Computed values

Calculations on CaOS3Sr3 (space group #38) with r2SCAN yield a formation energy of -2.49 eV/atom.